Simulation summary

According to RPBE, off-center Ar on Cu's site in CuAl2 (space group I4/mcm) (remark: not checked against measurements; a host atom left its site as it relaxed) has a relative formation energy of Ar (most stable site = 0) under extreme Cu-rich conditions, at which a native defect forms at no energy cost of 2.40 eV, a relative formation energy of Ar (most stable site = 0) under extreme Al-rich conditions, at which a native defect forms at no energy cost of 1.26 eV and a formation energy relative to the most stable Ar site, at the midpoint of the chemical potential range of 1.83 eV.
At the PBEsol level, Ar on the Si site (ArSi) in TiSi2 (space group Fddd) (lattice parameters ordered a < b < c) (remark: not checked against measurements) shows a relative formation energy of Ar (most stable site = 0) under extreme Ti-rich conditions, at which a native defect forms at no energy cost of 0.00 eV, a relative formation energy of Ar (most stable site = 0) under extreme Si-rich conditions, at which a native defect forms at no energy cost of 1.06 eV and a formation energy relative to the most stable Ar site, at the midpoint of the chemical potential range of 0.00 eV.
At the RPBE level, Ar on the Si site (ArSi) in CoSi2 (space group Fm-3m) (remark: not checked against measurements) shows a relative formation energy of Ar (most stable site = 0) under extreme Co-rich conditions, at which a native defect forms at no energy cost of 0.00 eV, a relative formation energy of Ar (most stable site = 0) under extreme Si-rich conditions, at which a native defect forms at no energy cost of 1.34 eV and a formation energy relative to the most stable Ar site, at the midpoint of the chemical potential range of 0.66 eV.
According to r2SCAN, Ar on the Co site (ArCo) in CoSi (space group P213) (remark: not checked against measurements) has a relative formation energy of Ar (most stable site = 0) under extreme Co-rich conditions, at which a native defect forms at no energy cost of 3.07 eV, a relative formation energy of Ar (most stable site = 0) under extreme Si-rich conditions, at which a native defect forms at no energy cost of 0.00 eV and a formation energy relative to the most stable Ar site, at the midpoint of the chemical potential range of 1.39 eV.